Computed values

When Li<sub>4</sub>HfTe<sub>2</sub>I<sub>4</sub> in No. 10 is calculated with r2SCAN meta-GGA, the formation energy is -1.2 eV/atom.
When Y<sub>2</sub>O<sub>2</sub>(SO<sub>4</sub>) in No. 15 is calculated with r²SCAN+D4, the ρ is 4.83 g/cm3 and the formation energy ΔE<sub>cp</sub> relative to the most competing phases is -75 meV per atom.